First-principles data

Ti2AuC MAX phase was studied in r2SCAN, where its net spin moment equals 0.0 μB/atom.

A neutral O-site vacancy in Ca2PbZrO6 (space group R-3) (O-rich) was studied in r2SCAN, where its defect formation energy equals 2.6 eV.

Within r²SCAN+rVV10, Lu2Sc2C3 (space group I213) is found to have a compression modulus of 102 GPa.

Within derived from HSE06, and from the study of doping limits (r²SCAN, against HSE06's band edges), Ge-III is found to have a Fermi energy range ΔEF between the two doping limits of 1.79 eV.

Ba6VMo5O24 (space group P-1) (spin polarisation off) was studied in r²SCAN+U, where its formation enthalpy equals -2.6 eV atom⁻¹.

the ZrNb2Cl6(100) surface (space group P-1) was studied in r²SCAN+rVV10, where its surface energy γ equals 0.2 J/m2.

Within r2SCAN, ZrMnGe (space group P-62m) is found to have an elastic shear modulus of 80 GPa and an elastic modulus of 195 GPa.

Rb15Ag8Tb8CuCl48 (space group R3) was studied in PBEsol (remark: 4f moments left out), where its net spin moment equals 0.0 μB/atom.

Within r²SCAN+D4, Si3SbAs2 (space group C2/m) is found to have a formation enthalpy of 0.0 eV atom⁻¹.

Within r2SCAN, TiV2N3 (space group P-3m1) is found to have a theoretical density of 5.79 g/cm^3, a formation energy with respect to competing phases of 65 meV per atom, a cohesive energy Ec of 6.22 eV atom⁻¹ and a N(EF) of 0.36 per eV per atom.

Rb2LiCeF6 (space group Fm-3m) was studied in r²SCAN+U, where its theoretical density equals 4.33 g/cm^3 and its formation energy with respect to competing phases equals 63 meV per atom.

Within r2SCAN, ordered Mg0.75Zn1.25PtO4 (space group Cm) is found to have an elastic shear modulus of 63 GPa and an elastic modulus of 168 GPa.

Within r2SCAN, TiNi2Pt (space group Cmcm) is found to have a compression modulus of 228 GPa.

Within r2SCAN, Nb3V9Au6C8 (space group P31m) is found to have a net spin moment of 0.0 μB/atom.

Within r²SCAN+U, Sc7W3O20 (space group Cmmm) is found to have a net spin moment of 0.0 μB/atom.

Within r2SCAN, Sc5Ni2Sb (space group I4/mcm) (remark: the magnetic order is undecided) is found to have a net spin moment of 0.0 μB/atom.